According to HSE06, LiNi<sub>6</sub>O<sub>6</sub>F in No. 139 has a computed minimum vertical gap between the valence and conduction bands of 4.86 eV.

At the r2SCAN level, Y<sub>2</sub>InNpO<sub>8</sub> in No. 65 shows a computed minimum vertical gap between the valence and conduction bands of 1.24 eV and a computed E<sub>gap</sub> with SO coupling of 0.92 eV.

At the HSE06 level, Rb<sub>2</sub>WCl<sub>4</sub>F<sub>2</sub> in No. 12 shows a computed minimum vertical gap between the valence and conduction bands of 1.86 eV.

According to r2SCAN+rVV10, K3H2Br3 in C2/m has a computed minimum vertical gap between the valence and conduction bands of 5.37 eV.

According to HSE06, K3Ce2VSe6 in C2/m has a computed minimum vertical gap between the valence and conduction bands of 1.86 eV.

According to HSE06, Rb<sub>3</sub>Sc<sub>2</sub>TiSe<sub>6</sub> in No. 12 has a computed minimum vertical gap between the valence and conduction bands of 2.11 eV.

At the HSE06 level, Fr<sub>2</sub>NaCoH<sub>6</sub> in No. 164 shows a computed minimum vertical gap between the valence and conduction bands of 3.90 eV, a computed E<sub>gap</sub> with SO coupling of 3.84 eV and a computed spin-orbit-corrected direct band-gap energy of 3.85 eV.

At the HSE06 level, Na2LiAlH6 in R-3 shows a computed minimum vertical gap between the valence and conduction bands of 4.45 eV and a computed E<sub>gap</sub> with SO coupling of 4.04 eV.

At the HSE06 level, Fr2MnCl6 in Fm-3m shows a computed minimum vertical gap between the valence and conduction bands of 2.28 eV and a computed E<sub>gap</sub> with SO coupling of 2.23 eV.

According to HSE06, KCd(OCN)3 in Pnma has a computed minimum vertical gap between the valence and conduction bands of 5.78 eV and a computed E<sub>gap</sub> with SO coupling of 5.73 eV.

According to HSE06, ordered TiBr<sub>0.5</sub>Cl<sub>1.5</sub> in No. 31 has a computed minimum vertical gap between the valence and conduction bands of 2.81 eV.

At the HSE06 level, Rb<sub>3</sub>K<sub>2</sub>InI<sub>6</sub> in No. 12 shows a computed minimum vertical gap between the valence and conduction bands of 3.72 eV, a computed E<sub>gap</sub> with SO coupling of 3.62 eV and a computed spin-orbit-corrected direct band-gap energy of 3.62 eV.

At the HSE06 level, CsMg<sub>2</sub>In<sub>2</sub>Cl<sub>7</sub> in No. 155 shows a computed minimum vertical gap between the valence and conduction bands of 4.33 eV and a computed E<sub>gap</sub> with SO coupling of 3.98 eV.

According to r2SCAN+rVV10, ordered AlSb<sub>0.5</sub>P<sub>0.5</sub> in No. 115 has a computed minimum vertical gap between the valence and conduction bands of 0.93 eV and a computed E<sub>gap</sub> with SO coupling of 0.73 eV.

According to r2SCAN, Na<sub>3</sub>Y<sub>3</sub>PtO<sub>8</sub> in No. 166 has a computed minimum vertical gap between the valence and conduction bands of 2.25 eV and a computed E<sub>gap</sub> with SO coupling of 2.11 eV.

According to HSE06, vanadium oxyphosphate in No. 14 has a computed minimum vertical gap between the valence and conduction bands of 3.32 eV and a computed E<sub>gap</sub> with SO coupling of 3.27 eV.